Computed values

Sn4Si4C3Ge5 [#1], Bi replacing Ge (site 1 of 5), substitution level 1/10; DFT-PBEsol; substitutional energy: 1.51 eV
Ni6SiSb [#123], Ge replacing Sb, substitution level 1/4; DFT-HSE06; substitutional energy: -0.48 eV